formula, symmetry, system, functional, remark, surface energy γ [J/m^2]
RhCo3, P63/mmc, "(0001) surface, 8.1 Å film", DFT (PBEsol), -, 2.41
(100)-oriented Fr5Br4I surface, #71, 7.9 Å thick film, HSEsol, doubtful: it includes the strain energy of another functional's geometry, 0.17